When the band of the Si-O stretch of O bonded to Hf and Si (mixed with the motion of the slab's own bonds; one mode per cell) at the reacting site after the step O-H* + HfCl4 → O-HfCl3* + HCl on amorphous SiO2 with 4.1 OH per nm² (1.5 nm² cell) is calculated with r2SCAN+rVV10 (remark: such values missed their lab check in r2SCAN+rVV10; one small patch, and a learned potential made the glass; the product may have lower forms), the harmonic vibrational frequency is 1084 1/cm and the harmonic frequency ω of the deuterated analog (D for H) is 1084 1/cm.